First-principles data

crystal, space group, method, remark, energy of mixing from Nb2GaC and Nb2GaB in the P63/mmc structure [meV/atom]
Nb12Ga6B5C, P-31m, BEEF-vdW, doubtful, -9.212
Ga6Nb12BC5, "P-31m, trigonal", GGA-PBEsol, doubtful, -7.390